| Compound | Space group | System | Method | Result | expt. |
|---|---|---|---|---|---|
| Ti₃RuZn₂ intermetallic | I4/mmm | I4/mmm ordered phase, 56% dissimilar pairs | DFT (PBEsol) | cell volume per atom 14.6 Å3/atom | - |
| K₂GeClBr₅ | I4mm | - | hybrid DFT (HSE06) | theoretical bandgap energy 2.02 eV | - |
| La₄Ti₃O₁₂ (lanthanum titanium oxide) | R-3 | pressurized to 12 GPa | hybrid DFT (HSE06) | lattice parameter a 5.444 Å; unit-cell edge length c 25.46 Å; theoretical density 6.793 g/cm^3; nearest-neighbor distance averaged over all atoms 1.989 Å; minimum distance from O to its nearest neighbors 1.835 Å; largest O–ligand distance in the first coordination shell 2.049 Å | La4Ti3O12 (12R, R-3) at ambient pressure: a = 5.551, c = 26.178 Å |
| Ta2WMo6 | C2/m | -2% uniaxial strain along [001] | DFT (PBEsol) | density of states within about 0.2 eV of the Fermi energy 0.508 states/eV per atom; total energy per atom referenced to zero strain 6.545 meV per atom; uniaxial stress (tension positive) -6.536 GPa | - |
| Mn₃Co₂Pt₃Ni₄ intermetallic | P2/m | +2.25% [100]/[010] shear strain | vdW-DF2 | net magnetic moment μ 1.32 μB per atom | - |
| ZnPbSeTe | P3m1 | - | SCAN | hole effective mass (harmonic mean over directions) 0.346 mₑ | - |
| ordered Cd₀.₆Zn₀.₄Te₀.₈Se₀.₂ | Cm | pressurized to 3 GPa | DFT (PBEsol) | hole effective mass (harmonic mean over directions) 0.169 mₑ | - |
| ordered CuZn₀.₅Cd₀.₅GaS₃ | P1 | +2.4% (001) biaxial strain | BEEF-vdW | electron band mass 0.12 mₑ | - |
| TaV₃Co₄Ge₄ (tantalum vanadium cobalt germanide) | P-1 | - | DFT (r2SCAN) | density of states within about 0.4 eV of the Fermi energy 0.716 states/eV per atom; configurational energy (Pm ordering taken as zero) 0.675 meV per atom | - |
| CsAlAsH | P3m1 | +0.8% (0001) biaxial strain | DFT (r2SCAN) | hole effective mass (harmonic mean over directions) 1.159 mₑ; total energy per atom referenced to zero strain 0.879 meV per atom; average in-plane stress (σxx + σyy)/2 (tensile > 0) 0.707 GPa | - |
| HfNi₃ intermetallic | Pmmn | - | SevenNet-l3i5 (machine-learned potential) | GH 48.75 GPa; aggregate Young's modulus Y (VRH) 134.7 GPa; Poisson's ratio (Hill) 0.381; polycrystalline longitudinal elastic wave velocity vl 4.727 km/s; polycrystalline transverse sound velocity 2.072 km/s; Debye temperature from elastic constants 296.5 K | - |
| Pt₂PdMn₃ intermetallic | P3m1 | non-spin-polarized | DFT (r2SCAN) | density of states within about 0.4 eV of the Fermi energy 1.356 states/eV per atom | - |
| ordered Hf₀.₅Ti₂.₅C | Pm | - | DFT (PBEsol) | theoretical density 6.180 g/cm^3; nearest-neighbor distance averaged over all atoms 2.101 Å; lattice parameter a 3.105 Å; b 4.156 Å; unit-cell edge length c 9.200 Å; cell angle beta (conventional cell) 90.45 deg | - |
| HfZrSi2O8 | P-42m | - | hybrid DFT (HSE06) | photon energy at which the absorption coefficient reaches 10 μm⁻¹ 6.672 eV; spectral reflectance at 589 nm 11.08 %; RI at 589 nm 1.998; 589 nm extinction coefficient 0.000; RI at 193 nm 2.364; 193 nm extinction coefficient 0.122 | - |
| TaVGe (tantalum vanadium germanide) | Imma | uniaxial strain ε = -1.6% along [100] | DFT (PBEsol) | density of states within about 0.2 eV of the Fermi energy 0.711 states/eV per atom; total energy per atom referenced to zero strain 2.712 meV per atom; uniaxial stress (tension positive) -3.785 GPa | - |
| Ni3Si4 | C2/m | +2.4% biaxial strain in the (010) plane | DFT (PBEsol) | cell volume per atom 12.7 Å3/atom | - |
| ordered Ga₀.₂₅Al₀.₇₅P₀.₂₅As₀.₇₅ | P3m1 | - | DFT (r2SCAN) | theoretical min. direct gap 1.761 eV | - |
| PtSi | P63/mmc | - | DFT (r2SCAN) | density of states within about 0.2 eV of the Fermi energy 0.321 states/eV per atom; Fermi velocity averaged over the Fermi surface 9.553 10⁵ m/s; GH 61.85 GPa; aggregate Young's modulus Y (VRH) 168.1 GPa; C11 250.8 GPa; C12 185.1 GPa | - |
| RbMg₄Sb₃ (rubidium magnesium antimonide) | P4/mmm | uniaxial strain ε = -0.5% along [001] | hybrid DFT (HSE06) | theoretical bandgap energy 1.34 eV | - |
| CdSiCl₆ | R-3 | - | DFT (PBEsol) | lowest Γ-point phonon frequency excluding acoustic modes (imaginary reported as negative) 68.83 cm⁻¹ | - |
| RuRh2Al3 | P-3m1 | on the lattice of RuNi2Al3 | LDA (VWN) | density of states within about 0.2 eV of the Fermi energy 0.179 states/eV per atom | - |
| LaGa intermetallic | Pm-3m | - | vdW-DF3-opt2 | density of states within about 0.2 eV of the Fermi energy 0.648 states/eV per atom; Fermi velocity averaged over the Fermi surface 3.507 10⁵ m/s | - |
| Cr3Si-type Nb₃Al | - | pressurized to 1.5 GPa | DFT (r2SCAN) | density of states within about 0.2 eV of the Fermi energy 1.479 states/eV per atom | - |
| MgLu₂S₃ (magnesium lutetium sulfide) | P-3m1 | - | DFT (r2SCAN) | lowest Γ-point phonon frequency excluding acoustic modes (imaginary reported as negative) 93.86 cm⁻¹ | - |